Calculations on the Ni_Rh defect in arsenopyrite-type rhodium diphosphide (P2_1/c, No. 14) (1/12 substitution) with r2SCAN meta-GGA yield a lattice parameter along the a axis of 5.759 Å, a lattice constant b of 5.784 Å, a c-axis length of 5.838 Å, an average distance from the impurity site to the 6 nearest atoms of 2.316 Å and an atomic volume change ΔΩ/Ω0 of -0.517 %.
Calculations on the (10-10) surface of Sc3Pt3CuGe2 (P-62m) (22.7 Å film) with vdW-DF2 (remark: doubtful: it includes the strain energy of another functional's geometry) yield a surface energy of 1.08 J m⁻².
Calculations on the (110) surface of SrSc4Zn5 (P4/mmm) (7.2 Å film) with HSE06 hybrid DFT (remark: doubtful: it includes the strain energy of another functional's geometry) yield a surface energy of 1.11 J m⁻².
Calculations on the Sb_S defect in sulfur trioxide (P2_1/c, No. 14) (1/8 substitution) with r2SCAN+D3(BJ) yield a calculated maximum bandgap in the neighbourhood of the Fermi energy of 2.411 eV and a calculated electronic gap between occupied and empty levels of 0.710 eV.
With WC, we obtain for Si substituting for P (site 6 of 7) in Ga4Al4P7As (Cm) (1 in 21) (remark: doubtful: it includes the strain energy of another functional's geometry) an energy of substitution of 2.37 eV.
Calculations on the neutral V_Se defect (next to 2 Hf and 1 Sn) in a sheet of HfSn2S2Se4 (calculated in a cell of 27 atoms) with HSE06 hybrid DFT yield a thickness excluding van der Waals radii of 3.329 Å, an average nearest-neighbor outward relaxation at the defect site of 0.147 Å and a largest displacement of a host atom of 0.516 Å.
With PBEsol+SOC, we obtain for the N_O defect (site 3 of 3) in LiMgInO3 (Imm2, No. 44) (1/15 substitution) a total magnetic moment per cell of 0.999 μ_B, a highest spin moment of any atom of 0.512 μ_B and a max. abs. orbital moment on a single atom of 0.008 μ_B.
Calculations on a (100) surface slab of Fe2CoPdNi2 (≈11-Å-thick layer, indices in the ordered crystal's lattice basis) with HSE12s yield a net magnetization of 1.84 μB per atom.
With DFT-LDA, we obtain for strontium trisulfide(100) (Aea2, No. 41) (t_film = 10.1 Å) a calculated E_gap of 0.94 eV.
Calculations on BaYNO(100) (Pca2_1, No. 29) (t_film = 10.7 Å) with r2SCAN meta-GGA yield a surface energy of 0.87 J m⁻².
Calculations on Ca2Mg3ZnIn (P-1, No. 2) with PET-MAD-S 1.6 (machine-learned potential) yield a transverse elastic wave velocity in the polycrystal of 2.496 km s⁻¹ and a ΘD (elastic) of 279.8 K.
Calculations on La2ZrTiSi2 (P-4m2, No. 115) with r2SCAN meta-GGA yield a density of states N(E) averaged over approximately EF ± 0.4 eV of 1.111 states/eV per atom and a mixing energy relative to LaZrSi and LaTiSi in the P4/nmm structure of 6.151 meV per atom.